| Compound | Space group | System | Theory | Result |
|---|---|---|---|---|
| ZrTi2GeO8 | Cm | +4.5% shear strain between [100] and [010] | rigid-ion Morse (force field) | E_strained − E_unstrained 3.920 meV per atom; shearing stress 2.352 GPa |
| orthorhombic ordered CdS0.5Se0.5 | Pmn21 | [100], [010] shear strain component = +3.6% | PET-MAD-S 1.6 (machine-learned potential) | E_strained − E_unstrained 1.651 meV per atom; shearing stress 0.534 GPa |
| orthorhombic ordered Zr0.5Ti0.5O2 | Pmma | -4.5% biaxial strain in (001), no Poisson relaxation | rigid-ion Morse (force field) | E_strained − E_unstrained 99.22 meV per atom; direction-averaged in-plane stress σip (positive for tension) -30.73 GPa |
| orthorhombic Mn2AlO4 | Imma | ε_biax = +1% in the (001) plane | GGA-PBE | E_strained − E_unstrained 1.638 meV per atom; direction-averaged in-plane stress σip (positive for tension) 2.465 GPa |